gas-phase oxidative addition MoHCp(CO)2 + H2 → MoH3Cp(CO)2
functional: ωB97X-D3(BJ)
relative entropy ΔS of the singlet TS in step 2 of 2 at 298 K and 1 bar (separated reactants as zero): -127.5 J/(mol K)
ΔZPE‡ relative to separated reactants (singlet path, step 2 of 2): 11.7 kJ/mol

Ir self-adatom on fcc Ir(210), ideal cut
functional: PBEsol + transition-state theory with r²SCAN vibrations
remark: the same calculation in r2SCAN missed its lab check; this ideal face wouldn't be stable in equilibrium
log₁₀(D∥ / cm² s⁻¹) of the defect at 300 °C, parallel to [001]: -16.2

CH3CHCH* → CH2CHCH* + H* step on the (001) face of Al/Cu-terminated η2-CuAl, indexed with b < c < a
functional: optB88-vdW//rev-vdW-DF2
remark: not checked against measurements
ΔE_rxn (species adsorbed separately): -0.14 eV

antipolar o-ZrO2 (Pbca) with 3.12% of cation sites occupied by Ge and 3.12% by Ce, stress-free, one quasi-random Zr30GeCeO64 cell
functional: r2SCAN
remark: not checked against measurements
total energy difference with respect to the polar Pca2_1 polymorph: 10.3 meV per formula unit